First-principles data

LAK on r²SCAN geometries run on amorphous In-Ga-Zn oxide (In:Ga:Zn = 5:1:6), Zn atom (bonded to 3 O and 1 H; to 4 O without the defect; 1.75 Å from the defect) at an O vacancy holding one H (charge +1; as H on metal; the missing O was bonded to 4 Zn; nearest metals Zn at 1.9 Å, Zn at 1.9 Å, Zn at 1.9 Å, Zn at 2.2 Å and Ga at 3.4 Å) (remark: such values missed their lab check; a learned potential made the glass) finished: ⁶⁷Zn quadrupolar coupling constant C_Q = -21.2 MHz
ωB97M-V/SMD//B3LYP-D4 with no outer waters run on aqueous [Sn(C₂H₃O₂)(OH)₄(H₂O)]⁻ ion, octahedral, singlet, ligand bound by 1 carboxyl O; ligand, in any protonation state: acetate finished: Wiberg bond order of the Sn–O(carboxyl) bond = 0.37, lowest Sn–OH Wiberg bond index = 0.56, largest Sn–hydroxide Wiberg bond order = 0.57, WBI for the Sn–O_water bond = 0.28
HSE06 ΔSCF run on amorphous SiO₂ film on amorphous InGaZnO₄, Ga atom (bonded to 4 O at 1.78 to 1.93 Å; 4.3 Å from the defect's centre; 1.1 Å into the amorphous InGaZnO4 from the interface) at C on O's site with added H (charge +5; 5.2 Å into the amorphous InGaZnO4 from the interface) in a stack (remark: atoms' shifts narrowly missed their lab check; one small model of the interface; includes a wider rearrangement of the stack; an unsure alignment; atoms move off their sites) finished: change in the same atom's Ga 2p binding energy on introducing the defect = 0.66 eV
DFT-LDA run on polar orthorhombic (Pca21) ZrO₂ with Ba on 3.12% of the cation sites and W on 3.12% of the cation sites, stress-free, one SQS (Zr₃₀BaWO₆₄), homogeneous switching, polar layers become spacers and spacers become polar (remark: not checked against measurements) finished: polarization switching barrier = 32.0 meV per formula unit, total energy change on polarization reversal with the dopant configuration frozen = -0.8 meV per formula unit, P_s along c (ΔP/2) = 55.6 μC/cm²